At the DD-RSH-CAM level, Si_S in stibnite Sb2S3 [Pnma] (at the 4c position, 3 × Sb at ⟨d⟩ = 2.75 Å) (remark: a lower state may be missing; a further charge may be stable) shows a q_max (stable charge states) of 4 e and a lowest stable charge state q of -2 e.

At the HSE06 level, As_Al in Ga3AlP4 [P-43m] (chemically ordered alloy) shows a q_max (stable charge states) of 2 e.

At the HSE06 level, In on Ti's site in cubic SrTiO3 [Pm-3m] (remark: not checked against measurements) shows a q_max (stable charge states) of 1 e and a lowest stable charge state q of -1 e.

According to HSE06, I_Sb in Al8SbAs7 [F-43m] (chemically ordered alloy) (remark: a further charge may be stable) has a q_max (stable charge states) of 2 e and a lowest stable charge state q of 0.00 e.

At the r²SCAN+rVV10 with HSE06 band edges level, interstitial Fe in Al4Sb3As [P-43m] (an ordered alloy) (remark: a lower state may be missing) shows a q_max (stable charge states) of 1 e and a lowest stable charge state q of 0.00 e.

At the r²SCAN with HSE06 band edges level, Sn_In in InAlP2 [P-4m2] (remark: a further charge may be stable; this method missed its lab check) shows a q_max (stable charge states) of 1 e and a lowest stable charge state q of 0.00 e.

At the DD-RSH-CAM level, Hf_Mg in Mg3CdTe4 [P-43m] (chemically ordered alloy) shows a q_max (stable charge states) of 2 e and a lowest stable charge state q of -1 e.

According to r²SCAN with HSE06 band edges, Sn on Ta's site in B-Ta2O5 [C2/c] (remark: the carriers may be the host's own; a charge may not be stable; this method missed its lab check) has a q_max (stable charge states) of 1 e.